## non-crystalline HfO2 carrying 6.7 fluorine atoms per nm² of surface, Al atom (bonded to 3 Cl, and to F of the surface) of intact adsorbed AlCl3, coverage 0.84 per nm²
PBEsol ΔSCF on r2SCAN+rVV10 geometries results
remark: not checked against measurements; one small patch, and a learned potential made the glass; the surface is metastable, as it has a lower form
shift in Al 2p3/2 core ionisation energy relative to aluminum attached to 3 Cl in AlCl3 gas: -0.95 eV

## hydroxylated (1-102) surface of α-Al2O3 with OH coverages of 4.1 nm⁻² (terminal) and 4.1 nm⁻² (bridging), surface Al atom (bonded to 5 O, and to Cl of the adsorbate; 1.6 Å below the adsorbate-free surface's top heavy atom) beside reacted SiH2Cl2 (split into ClH2Si (on O) and Cl (on Al)), coverage 0.82 per nm²
HSE06 ΔSCF on r2SCAN+rVV10 geometries results
remark: its lab check passed, but had no case like this; other products may be lower
Al 2p3/2 binding energy shift relative to the substrate peak: 0.35 eV

## α-cristobalite SiO2(101) with 4.9 NH2 per nm², Al atom (in AlCl2; bonded to 2 Cl, and to 2 N of the surface) of the adsorbed product of the step N-H* + AlCl3 → N-AlCl2* + HCl, coverage 0.61 per nm²
PBEsol ΔSCF on r2SCAN+rVV10 geometries results
remark: not checked against measurements; one of several forms of this termination; the surface is metastable, as it has a lower form; the product may have lower forms
shift in Al 2p3/2 core ionisation energy relative to aluminum attached to 3 Cl in AlCl3 gas: -3.65 eV

## AlN(0001) with 3/4 ML of F (1 ML = one per top-layer Al atom), surface Al atom (bonded to F and 3 N; 1.7 Å below the adsorbate-free surface's top heavy atom; one of 2 alike) beside intact adsorbed SiCl4, coverage 1.00 per nm²
PBEsol ΔSCF on r2SCAN+rVV10 geometries results
remark: its lab check passed, but had no case like this; the slab has an unscreened polarization field; the slab's own field lowers the top's lines by roughly 0.55 eV against the substrate's; at best metastable, as a reacted form is lower; a bond of the surface opens
Al 2p3/2 binding energy shift relative to the substrate peak: -0.48 eV